Task: estimate the harmonic transition-state theory on optB88-vdW//rev-vdW-DF2 result for CNH<sub>2</sub>* → CNH* + H* on Si-terminated HfSi(210) (b < c < a) (remark: the same calculation in rev-vdW-DF2 missed its lab check on barriers).
Answer: log10(k<sub>1</sub>/s⁻¹), forward step, T = 200 °C 2.8, log10(k<sub>1</sub>/s⁻¹), forward step, T = 300 °C 4.7, log10(k<sub>1</sub>/s⁻¹), forward step, T = 400 °C 6.1 and log10 of the reverse rate coefficient in s⁻¹ per surface site at 300 °C, for unit coverages of the reacting species 4.8

Task: estimate the harmonic transition-state theory on RPBE//rev-vdW-DF2 result for the surface reaction CH<sub>3</sub>OH_ads → CH<sub>2</sub>OH_ads + H_ads on single-crystal Ir(211).
Answer: log10(k<sub>1</sub>/s⁻¹), forward step, T = 200 °C 7.6, log10(k<sub>1</sub>/s⁻¹), forward step, T = 300 °C 8.4, log10(k<sub>1</sub>/s⁻¹), forward step, T = 400 °C 9.0, log10 of the reverse rate coefficient in s⁻¹ per surface site at 300 °C, for unit coverages of the reacting species 2.7 and reactive sticking coefficient at 300 °C (log10) -5.8

Task: estimate the harmonic transition-state theory on optB88-vdW//rev-vdW-DF2 result for the elementary step WCl<sub>6</sub>* + * → WCl<sub>5</sub>* + Cl* on tetragonal WSi<sub>2</sub>(112) with Si termination (remark: the same calculation in rev-vdW-DF2 missed its lab check on barriers; the barrier may be too low, as DFT didn't follow the whole path).
Answer: log10(k<sub>1</sub>/s⁻¹), forward step, T = 200 °C 12.3, log10(k<sub>1</sub>/s⁻¹), forward step, T = 300 °C 12.4, log10(k<sub>1</sub>/s⁻¹), forward step, T = 400 °C 12.4, log10 of the reverse rate coefficient in s⁻¹ per surface site at 300 °C, for unit coverages of the reacting species 0.1 and reactive sticking coefficient at 300 °C (log10) 0.0

Q: What does harmonic transition-state theory on RPBE//rev-vdW-DF2 give for the surface reaction CH<sub>2</sub>C(C)OH_ads → CHC(C)OH_ads + H_ads on single-crystal Rh(211)?
A: The log10(k<sub>1</sub>/s⁻¹), forward step, T = 200 °C is 10.9, the log10(k<sub>1</sub>/s⁻¹), forward step, T = 300 °C is 11.2, the log10(k<sub>1</sub>/s⁻¹), forward step, T = 400 °C is 11.5 and the log10 of the reverse rate coefficient in s⁻¹ per surface site at 300 °C, for unit coverages of the reacting species is 6.7.

Q: What does harmonic transition-state theory on optB88-vdW//rev-vdW-DF2 give for the reaction Ti(N(CH3)2)2Cl2* + Al* → Ti(N(CH3)2)2Cl* + AlCl* on Al-terminated γ-TiAl(110) (remark: the same calculation in rev-vdW-DF2 missed its lab check on barriers)?
A: The log10 of the forward rate coefficient in s⁻¹ per surface site at 200 °C, for unit coverages of the reactants is 8.2, the log10 of the forward rate coefficient in s⁻¹ per surface site at 300 °C, for unit coverages of the reactants is 9.0, the log10 of the forward rate coefficient in s⁻¹ per surface site at 400 °C, for unit coverages of the reactants is 9.6 and the log10 of the reverse rate coefficient in s⁻¹ per surface site at 300 °C, for unit coverages of the reacting species is 1.9.

Q: What does harmonic transition-state theory on r²SCAN+rVV10//rev-vdW-DF2 give for splitting of chemisorbed SiFI into adsorbed SiF and an iodine adatom on Si-terminated C54-type TiSi<sub>2</sub>(111) (remark: the same calculation in rev-vdW-DF2 missed its lab check on barriers; the saddle has no imaginary mode on a rigid slab)?
A: The log10(k<sub>1</sub>/s⁻¹), forward step, T = 200 °C is 7.8, the log10(k<sub>1</sub>/s⁻¹), forward step, T = 300 °C is 8.6, the log10(k<sub>1</sub>/s⁻¹), forward step, T = 400 °C is 9.2 and the log10 of the reverse rate coefficient in s⁻¹ per surface site at 300 °C, for unit coverages of the reacting species is 8.8.

Q: What does harmonic transition-state theory on rev-vdW-DF2 give for the cleavage of chain-like *C6 into 2 *CCC on the Al-terminated (110) facet of Al<sub>3</sub>Ta (chain-C6: a chain of bare carbon atoms) (remark: this method missed its lab check on barriers)?
A: The log10(k<sub>1</sub>/s⁻¹), forward step, T = 200 °C is 1.8, the log10(k<sub>1</sub>/s⁻¹), forward step, T = 300 °C is 3.8, the log10(k<sub>1</sub>/s⁻¹), forward step, T = 400 °C is 5.2 and the log10 of the reverse rate coefficient in s⁻¹ per surface site at 300 °C, for unit coverages of the reacting species is -15.2.

Q: What does harmonic transition-state theory on optB88-vdW//rev-vdW-DF2 give for the surface reaction MoO<sub>2</sub>F<sub>2</sub>_ads → MoOF<sub>2</sub>_ads + O_ads on single-crystal Mo(321) (remark: the same calculation in rev-vdW-DF2 missed its lab check on barriers; it probably has a faster way to split)?
A: The log10(k<sub>1</sub>/s⁻¹), forward step, T = 200 °C is 9.3, the log10(k<sub>1</sub>/s⁻¹), forward step, T = 300 °C is 9.9, the log10(k<sub>1</sub>/s⁻¹), forward step, T = 400 °C is 10.4, the log10 of the reverse rate coefficient in s⁻¹ per surface site at 300 °C, for unit coverages of the reacting species is 6.9 and the reactive sticking coefficient at 300 °C (log10) is 0.0.

Q: What does harmonic transition-state theory on rev-vdW-DF2 give for cyclo[CCHCHCH(O)CHCH]* → cyclo[CCCHCH(O)CHCH]* + H* on Ru(10-15) (remark: this method missed its lab check on barriers)?
A: The log10(k<sub>1</sub>/s⁻¹), forward step, T = 200 °C is 7.1, the log10(k<sub>1</sub>/s⁻¹), forward step, T = 300 °C is 8.2, the log10(k<sub>1</sub>/s⁻¹), forward step, T = 400 °C is 9.0 and the log10 of the reverse rate coefficient in s⁻¹ per surface site at 300 °C, for unit coverages of the reacting species is 6.1.

Task: estimate the harmonic transition-state theory on rev-vdW-DF2 result for the bond scission step c-[CH<sub>2</sub>CH<sub>2</sub>CH<sub>2</sub>CH<sub>2</sub>CH]* → c-[CH<sub>2</sub>CH<sub>2</sub>CH<sub>2</sub>CHCH]* + H* on the Sc/Si termination of ScSi(010) (lattice constants c < a < b) (remark: this method missed its lab check on barriers; the program warned about an electronic state).
Answer: log10(k<sub>1</sub>/s⁻¹), forward step, T = 200 °C 6.9, log10(k<sub>1</sub>/s⁻¹), forward step, T = 300 °C 8.0, log10(k<sub>1</sub>/s⁻¹), forward step, T = 400 °C 8.8 and log10 of the reverse rate coefficient in s⁻¹ per surface site at 300 °C, for unit coverages of the reacting species 9.6

Q: What does harmonic transition-state theory on optB88-vdW//rev-vdW-DF2 give for the reaction Me-amd* → CH3NC(CH2)NCH3* + H* on Si-terminated IrSi(011) (axes b < a < c) (Me-amd: N,N'-dimethylacetamidinate) (remark: the same calculation in rev-vdW-DF2 missed its lab check on barriers)?
A: The log10(k<sub>1</sub>/s⁻¹), forward step, T = 200 °C is 1.3, the log10(k<sub>1</sub>/s⁻¹), forward step, T = 300 °C is 3.3, the log10(k<sub>1</sub>/s⁻¹), forward step, T = 400 °C is 4.7 and the log10 of the reverse rate coefficient in s⁻¹ per surface site at 300 °C, for unit coverages of the reacting species is 9.5.

Q: What does harmonic transition-state theory on r²SCAN+rVV10//rev-vdW-DF2 give for CF<sub>3</sub>CHCHC(CF<sub>3</sub>)O* → CF<sub>3</sub>CCHC(CF<sub>3</sub>)O* + H* on the Al-terminated θ-CuAl<sub>2</sub>(001) surface (remark: the same calculation in rev-vdW-DF2 missed its lab check on barriers)?
A: The log10(k<sub>1</sub>/s⁻¹), forward step, T = 200 °C is -1.0, the log10(k<sub>1</sub>/s⁻¹), forward step, T = 300 °C is 1.6, the log10(k<sub>1</sub>/s⁻¹), forward step, T = 400 °C is 3.4 and the reactive sticking coefficient at 300 °C (log10) is 0.0.

Task: estimate the harmonic transition-state theory on r²SCAN+rVV10//rev-vdW-DF2 result for CH* dissociation to C* and H* on Mo<sub>5</sub>Si<sub>3</sub>(110) terminated by Si (remark: the same calculation in rev-vdW-DF2 missed its lab check on barriers).
Answer: log10(k<sub>1</sub>/s⁻¹), forward step, T = 200 °C -2.8, log10(k<sub>1</sub>/s⁻¹), forward step, T = 300 °C 0.0, log10(k<sub>1</sub>/s⁻¹), forward step, T = 400 °C 1.9 and log10 of the reverse rate coefficient in s⁻¹ per surface site at 300 °C, for unit coverages of the reacting species 5.1

Task: estimate the harmonic transition-state theory on rev-vdW-DF2 result for the elementary step MoI<sub>3</sub>* + * → MoI<sub>2</sub>* + I* on tetragonal MoSi<sub>2</sub>(112) with Si termination (remark: this method missed its lab check on barriers).
Answer: log10(k<sub>1</sub>/s⁻¹), forward step, T = 200 °C 12.0, log10(k<sub>1</sub>/s⁻¹), forward step, T = 300 °C 12.1, log10(k<sub>1</sub>/s⁻¹), forward step, T = 400 °C 12.1 and log10 of the reverse rate coefficient in s⁻¹ per surface site at 300 °C, for unit coverages of the reacting species 10.0

Q: What does harmonic transition-state theory on optB88-vdW//rev-vdW-DF2 give for CH<sub>3</sub>N(C)CCHN(CH<sub>2</sub>)CH<sub>2</sub> dissociation into CH<sub>2</sub>N(CH<sub>2</sub>)CHC and CH<sub>3</sub>NC on the Ni-terminated (100) surface of δ-Ni<sub>2</sub>Si (lattice axes b < a < c) (remark: the same calculation in rev-vdW-DF2 missed its lab check on barriers)?
A: The log10(k<sub>1</sub>/s⁻¹), forward step, T = 200 °C is 3.9, the log10(k<sub>1</sub>/s⁻¹), forward step, T = 300 °C is 5.6, the log10(k<sub>1</sub>/s⁻¹), forward step, T = 400 °C is 6.8 and the log10 of the reverse rate coefficient in s⁻¹ per surface site at 300 °C, for unit coverages of the reacting species is 1.7.

Task: estimate the harmonic transition-state theory on optB88-vdW//rev-vdW-DF2 result for the reaction SiHN(C(CH3)(NCH(CH3)2))(CH(CH3)2)* → SiN(C(CH3)(NCH(CH3)2))(CH(CH3)2)* + H* on Co/Si-terminated CoSi(100) (remark: the same calculation in rev-vdW-DF2 missed its lab check on barriers).
Answer: log10(k<sub>1</sub>/s⁻¹), forward step, T = 200 °C 9.0, log10(k<sub>1</sub>/s⁻¹), forward step, T = 300 °C 9.7, log10(k<sub>1</sub>/s⁻¹), forward step, T = 400 °C 10.3 and log10 of the reverse rate coefficient in s⁻¹ per surface site at 300 °C, for unit coverages of the reacting species 11.3

Q: What does harmonic transition-state theory on optB88-vdW//rev-vdW-DF2 give for the surface reaction MoCl<sub>4</sub>(ads) + SiH<sub>3</sub>(ads) → MoCl<sub>3</sub>(ads) + SiH<sub>3</sub>Cl(ads) on Si-terminated Mo<sub>3</sub>Si(110) (remark: the same calculation in rev-vdW-DF2 missed its lab check on barriers)?
A: The log10 of the forward rate coefficient in s⁻¹ per surface site at 200 °C, for unit coverages of the reactants is 5.1, the log10 of the forward rate coefficient in s⁻¹ per surface site at 300 °C, for unit coverages of the reactants is 6.4, the log10 of the forward rate coefficient in s⁻¹ per surface site at 400 °C, for unit coverages of the reactants is 7.4 and the log10 of the reverse rate coefficient in s⁻¹ per surface site at 300 °C, for unit coverages of the reacting species is 1.7.

Q: What does harmonic transition-state theory on RPBE//rev-vdW-DF2 give for CH<sub>2</sub>OH(a) → CHOH(a) + H(a) on the Si-terminated (10-12) face of NbSi<sub>2</sub>?
A: The log10(k<sub>1</sub>/s⁻¹), forward step, T = 200 °C is 4.7, the log10(k<sub>1</sub>/s⁻¹), forward step, T = 300 °C is 6.3 and the log10(k<sub>1</sub>/s⁻¹), forward step, T = 400 °C is 7.4.

Q: What does harmonic transition-state theory on rev-vdW-DF2 give for the reaction CH3CH2C* → CH3CHC* + H* on Pt(111) (remark: this method missed its lab check on barriers)?
A: The log10(k<sub>1</sub>/s⁻¹), forward step, T = 200 °C is 3.8, the log10(k<sub>1</sub>/s⁻¹), forward step, T = 300 °C is 5.4, the log10(k<sub>1</sub>/s⁻¹), forward step, T = 400 °C is 6.5 and the log10 of the reverse rate coefficient in s⁻¹ per surface site at 300 °C, for unit coverages of the reacting species is 6.2.

Task: estimate the harmonic transition-state theory on rev-vdW-DF2 result for the reaction RuH2(PF3)4* → RuH(PF3)4* + H* on Ru/Si-terminated CsCl-type RuSi(110) (remark: this method missed its lab check on barriers).
Answer: log10(k<sub>1</sub>/s⁻¹), forward step, T = 200 °C 10.2, log10(k<sub>1</sub>/s⁻¹), forward step, T = 300 °C 10.6, log10(k<sub>1</sub>/s⁻¹), forward step, T = 400 °C 11.0, log10 of the reverse rate coefficient in s⁻¹ per surface site at 300 °C, for unit coverages of the reacting species 9.4 and reactive sticking coefficient at 300 °C (log10) -1.1

Task: estimate the harmonic transition-state theory on rev-vdW-DF2 result for the loss of one H atom from adsorbed CH<sub>3</sub>C to the Al/Ni-terminated NiAl(110) surface, leaving CH<sub>2</sub>C* and H* (remark: this method missed its lab check on barriers).
Answer: log10(k<sub>1</sub>/s⁻¹), forward step, T = 200 °C 4.7, log10(k<sub>1</sub>/s⁻¹), forward step, T = 300 °C 6.0, log10(k<sub>1</sub>/s⁻¹), forward step, T = 400 °C 7.0 and log10 of the reverse rate coefficient in s⁻¹ per surface site at 300 °C, for unit coverages of the reacting species 7.6

Q: What does harmonic transition-state theory on rev-vdW-DF2 give for decomposition of adsorbed CNCO to adsorbed CN and adsorbed CO on the Co(0001) surface (remark: this method missed its lab check on barriers)?
A: The log10(k<sub>1</sub>/s⁻¹), forward step, T = 200 °C is 9.0, the log10(k<sub>1</sub>/s⁻¹), forward step, T = 300 °C is 9.6, the log10(k<sub>1</sub>/s⁻¹), forward step, T = 400 °C is 10.0 and the log10 of the reverse rate coefficient in s⁻¹ per surface site at 300 °C, for unit coverages of the reacting species is -0.5.

Task: estimate the harmonic transition-state theory on optB88-vdW//rev-vdW-DF2 result for the loss of one H atom from adsorbed CCHCHCHC to the Al/Rh-terminated RhAl(110) surface, leaving CCHCHCC* and H* (remark: the same calculation in rev-vdW-DF2 missed its lab check on barriers).
Answer: log10(k<sub>1</sub>/s⁻¹), forward step, T = 200 °C -4.7, log10(k<sub>1</sub>/s⁻¹), forward step, T = 300 °C -1.6, log10(k<sub>1</sub>/s⁻¹), forward step, T = 400 °C 0.5 and log10 of the reverse rate coefficient in s⁻¹ per surface site at 300 °C, for unit coverages of the reacting species 1.6

Q: What does harmonic transition-state theory on r²SCAN+rVV10//rev-vdW-DF2 give for I loss from adsorbed Mo(NH<sub>2</sub>)I<sub>2</sub> to give Mo(NH<sub>2</sub>)I* and I* on β-Mo<sub>2</sub>N(001) with Mo/N termination (remark: the same calculation in rev-vdW-DF2 missed its lab check on barriers; the program warned about an electronic state)?
A: The log10(k<sub>1</sub>/s⁻¹), forward step, T = 200 °C is 10.4, the log10(k<sub>1</sub>/s⁻¹), forward step, T = 300 °C is 10.8, the log10(k<sub>1</sub>/s⁻¹), forward step, T = 400 °C is 11.0 and the log10 of the reverse rate coefficient in s⁻¹ per surface site at 300 °C, for unit coverages of the reacting species is 6.8.

Task: estimate the harmonic transition-state theory on r²SCAN+rVV10//rev-vdW-DF2 result for decomposition of adsorbed CHC to adsorbed CH and adsorbed atomic carbon on Al-terminated Al<sub>3</sub>Ti(110) (remark: the same calculation in rev-vdW-DF2 missed its lab check on barriers; the saddle has no imaginary mode on a rigid slab).
Answer: log10(k<sub>1</sub>/s⁻¹), forward step, T = 200 °C 3.3, log10(k<sub>1</sub>/s⁻¹), forward step, T = 300 °C 5.0, log10(k<sub>1</sub>/s⁻¹), forward step, T = 400 °C 6.2 and log10 of the reverse rate coefficient in s⁻¹ per surface site at 300 °C, for unit coverages of the reacting species 7.9

Q: What does harmonic transition-state theory on r²SCAN+rVV10//rev-vdW-DF2 give for the reaction N(CH3)3* → CH3N(CH2)CH3* + H* on Ni(111) (remark: the same calculation in rev-vdW-DF2 missed its lab check on barriers)?
A: The log10(k<sub>1</sub>/s⁻¹), forward step, T = 200 °C is 5.2, the log10(k<sub>1</sub>/s⁻¹), forward step, T = 300 °C is 6.5, the log10(k<sub>1</sub>/s⁻¹), forward step, T = 400 °C is 7.4, the log10 of the reverse rate coefficient in s⁻¹ per surface site at 300 °C, for unit coverages of the reacting species is 4.8 and the reactive sticking coefficient at 300 °C (log10) is -0.2.

Task: estimate the harmonic transition-state theory on optB88-vdW//rev-vdW-DF2 result for the reaction Ti(CH3)2Cp2* → Ti(cyclo[CCHCHCHCH])(CH3)2(Cp)* + H* on Si-terminated TiSi(210) (axes b < c < a) (remark: the same calculation in rev-vdW-DF2 missed its lab check on barriers).
Answer: log10(k<sub>1</sub>/s⁻¹), forward step, T = 200 °C 1.4, log10(k<sub>1</sub>/s⁻¹), forward step, T = 300 °C 3.4, log10(k<sub>1</sub>/s⁻¹), forward step, T = 400 °C 4.8, log10 of the reverse rate coefficient in s⁻¹ per surface site at 300 °C, for unit coverages of the reacting species -0.1 and reactive sticking coefficient at 300 °C (log10) -4.4

Task: estimate the harmonic transition-state theory on optB88-vdW//rev-vdW-DF2 result for the reaction TaI* → Ta* + I* on N-terminated ε-TaN(10-11) (remark: the same calculation in rev-vdW-DF2 missed its lab check on barriers).
Answer: log10(k<sub>1</sub>/s⁻¹), forward step, T = 200 °C 8.4, log10(k<sub>1</sub>/s⁻¹), forward step, T = 300 °C 9.1, log10(k<sub>1</sub>/s⁻¹), forward step, T = 400 °C 9.6 and log10 of the reverse rate coefficient in s⁻¹ per surface site at 300 °C, for unit coverages of the reacting species 11.3

Q: What does harmonic transition-state theory on rev-vdW-DF2 give for the surface reaction CCCH<sub>2</sub>CH(O)O_ads → CCCHCH(O)O_ads + H_ads on single-crystal W(110) (remark: this method missed its lab check on barriers)?
A: The log10(k<sub>1</sub>/s⁻¹), forward step, T = 200 °C is 4.0, the log10(k<sub>1</sub>/s⁻¹), forward step, T = 300 °C is 5.6, the log10(k<sub>1</sub>/s⁻¹), forward step, T = 400 °C is 6.7 and the log10 of the reverse rate coefficient in s⁻¹ per surface site at 300 °C, for unit coverages of the reacting species is 5.7.

Q: What does harmonic transition-state theory on r²SCAN+rVV10//rev-vdW-DF2 give for the reaction AlH(N(CH3)2)2* → Al(N(CH3)2)2* + H* on Al-terminated RuAl(100) (remark: the same calculation in rev-vdW-DF2 missed its lab check on barriers)?
A: The log10(k<sub>1</sub>/s⁻¹), forward step, T = 200 °C is -1.2, the log10(k<sub>1</sub>/s⁻¹), forward step, T = 300 °C is 1.4, the log10(k<sub>1</sub>/s⁻¹), forward step, T = 400 °C is 3.3, the log10 of the reverse rate coefficient in s⁻¹ per surface site at 300 °C, for unit coverages of the reacting species is 11.6 and the reactive sticking coefficient at 300 °C (log10) is 0.0.

Q: What does harmonic transition-state theory on rev-vdW-DF2 give for *AlCl2F → *AlCl2 + *F on the Al/Ir-terminated IrAl(110) facet (remark: this method missed its lab check on barriers; the saddle is mainly another motion than the bond's breaking)?
A: The log10(k<sub>1</sub>/s⁻¹), forward step, T = 200 °C is 1.1, the log10(k<sub>1</sub>/s⁻¹), forward step, T = 300 °C is 3.2, the log10(k<sub>1</sub>/s⁻¹), forward step, T = 400 °C is 4.7, the log10 of the reverse rate coefficient in s⁻¹ per surface site at 300 °C, for unit coverages of the reacting species is 8.8 and the reactive sticking coefficient at 300 °C (log10) is 0.0.